| formula | space group | case | functional | remark | formation energy [eV/atom] |
|---|---|---|---|---|---|
| MgZnPI | Pm | (1+1) SL | PBEsol | - | -0.49 |
| CaIn2 | Fd-3m | - | PET-OMat-S (machine-learned potential) | - | -0.38 |
| Nb2Re | Fmmm | - | MACE-MPA-0 (machine-learned potential) | - | -0.12 |
| Pd2Ni2SeSTe2 | P3m1 | (2+2) SL | PBEsol | - | -0.20 |
| CdTiCSe | Pmm2 | - | PET-MAD-S 1.6 (machine-learned potential) | - | -0.25 |
| HfSSe | P3m1 | - | revPBE | doubtful: it includes the strain energy of another functional's geometry | -1.37 |
| In4Ga2Sb3As3 | Pmn21 | (2+2) SL | PBE | - | -0.16 |
| SiGeS4 | Pbcm | (2+2) SL | r²SCAN+rVV10 | doubtful: it includes the strain energy of another functional's geometry | -0.61 |
| YNbO4 | P21 | - | PBE | - | -3.10 |
| Ag2InGaSe4 | P2221 | (2+2) SL | r2SCAN | - | -0.54 |
| EuSrAg2As2 | P-3m1 | - | PBEsol | - | -0.81 |
| EuTl2 | P63/mmc | - | LAK | doubtful: it includes the strain energy of another functional's geometry | -0.13 |